Calculated properties

transition-state theory on PBEsol with r2SCAN+rVV10's prefactor run on isolated Pd adatom on Au(111) at an A step (square microfacet) (remark: the same calculation in r2SCAN+rVV10 missed its lab check on barriers) finished: hopping rate per path along the step edge, at its foot, at 25 °C = 40 s⁻¹, hopping rate per path along the step edge, at its foot, at 100 °C = 6400 s⁻¹, hopping rate per path along the step edge, at its foot, at 250 °C = 2.1e+06 s⁻¹, hopping rate per path along the step edge, at its foot, at 400 °C = 5.2e+07 s⁻¹